DFT results

* BaCoNiAs2 (space group I-4m2): LDA (remark: doubtful: it includes the strain energy of another functional's geometry) energy of formation -0.65 eV per atom
* BaCuBSe$_3$ (space group C2/m), at p = 6 GPa: r²SCAN+D3(BJ)-ATM volume 21.2 Å³ per atom
* Pb5Si3 (space group Pm): r2SCAN mean distance from the Pb site to its 4 nearest neighbours 2.806 Å
* Rb$_3$TeF (space group Pm$\bar{3}$m), (001) biaxial strain, ε = +3%: PBEsol lowest optical phonon at the zone centre (negative if imaginary) 39.58 cm⁻¹